| formula | space group | functional | result | measured |
|---|---|---|---|---|
| Gd2HgO4 | P-3m1 | HSE06 hybrid DFT | elastic modulus E at the HSE06 level 66 GPa; elastic shear modulus μ at the HSE06 level 24 GPa; B 113.4 GPa | - |
| triclinic Li5Mn6O12 | P1 | HSE06 hybrid DFT | elastic modulus E at the HSE06 level 150 GPa; elastic shear modulus μ at the HSE06 level 60 GPa; Heyd–Scuseria–Ernzerhof (HSE06) bulk modulus B 101 GPa; specific stiffness (E/ρ) 35.5 GPa cm³/g | - |
| palmierite-type Ba3Nb2O8 | R-3m | HSE06 hybrid DFT | elastic modulus E at the HSE06 level 66 GPa; elastic shear modulus 25 GPa; B 70.7 GPa; smallest directional shear modulus 17.6 GPa | - |
| rhombohedral Gd3YO6 | R-3 | HSE06 hybrid DFT | elastic modulus E at the HSE06 level 160 GPa; elastic shear modulus μ at the HSE06 level 61 GPa; Heyd–Scuseria–Ernzerhof (HSE06) bulk modulus B 142 GPa; specific stiffness (E/ρ) 22.9 GPa cm³/g | - |
| monoclinic CdZr(PO4)2 | C2/m | HSE06 hybrid DFT | elastic modulus E at the HSE06 level 96 GPa; elastic shear modulus 39 GPa; B 58 GPa; smallest directional shear modulus 19.7 GPa; theoretical lower limit of the thermal conductivity 1.124 W/m·K | - |
| TiO2(B) | C2/m | HSE06 hybrid DFT | elastic modulus E at the HSE06 level 188 GPa; elastic shear modulus μ at the HSE06 level 70 GPa; B 204.9 GPa | TiO2 (phase not stated): Young's modulus = 283 GPa (298 K, isotropic average from single-crystal elastic constants); TiO2 (rutile, P42/mnm): shear modulus = 108.1 GPa, bulk modulus = 216 GPa (isothermal) |
| orthorhombic ZrSnO4 | Cmmm | HSE06 hybrid DFT | elastic modulus E at the HSE06 level 261 GPa; elastic shear modulus 101 GPa; B 213 GPa; smallest directional shear modulus 40.6 GPa; theoretical lower limit of the thermal conductivity 1.625 W/m·K | - |
| γ-CoV2O6 | P-1 | HSE06 hybrid DFT | elastic modulus E at the HSE06 level 117 GPa; elastic shear modulus μ at the HSE06 level 47 GPa; Heyd–Scuseria–Ernzerhof (HSE06) bulk modulus B 75 GPa; specific stiffness (E/ρ) 27.6 GPa cm³/g | - |
| tetragonal TiSn2O4 | P4_2/mbc | HSE06 hybrid DFT | elastic modulus E at the HSE06 level 55 GPa; elastic shear modulus 20 GPa; B 73 GPa; Debye temp. 261.3 K | - |
| perovskite GdGaO3 | - | HSE06 hybrid DFT | elastic modulus E at the HSE06 level 237 GPa; elastic shear modulus μ at the HSE06 level 91 GPa; Heyd–Scuseria–Ernzerhof (HSE06) bulk modulus B 195 GPa; acoustic impedance 50.76 MRayl | - |